Simulation summary

Formula & Space group & Case & Functional & Cell volume per atom [Å³/atom] \\
\hline
ordered InP0.5As0.5 & P-4m2 & [100] axis strained uniaxially by +3% & MACE-MPA-0 (machine-learned potential) & 28.4 \\
Ag5 Cu1 Sn2 & Pm & biaxially strained by +2.4% in the (001) plane & PET-MAD-S 1.6 (machine-learned potential) & 18.4 \\
CdIn2Se4 (cadmium indium selenide) & Aem2 & - & MACE-MPA-0 (machine-learned potential) & 30.6 \\
Ag2 Cd1 Se4 Si1 & Aem2 & - & MACE-MPA-0 (machine-learned potential) & 26.7 \\
MgZnS2 & Cm & -1.2% biaxial strain in the (001) plane & DFT (PBEsol) & 20.5 \\
Hg1 Pb2 S2 Se1 & P3m1 & - & DFT (PBEsol) & 24.6 \\
Ta4GeC3 & P-43m & - & DFT (PBE) & 16.3 \\
ordered Ta1.5Nb1.5Si2 & Amm2 & - & DFT (PBE) & 16.0 \\